Calculated properties

- InGa5Sb3As3 (Pmm2): PBEsol formation energy from the elements -0.2 eV per atom
- InAl2Ga2BP6 (Cm): r2SCAN-L (remark: doubtful: it includes the strain energy of another functional's geometry) formation energy from the elements -0.4 eV per atom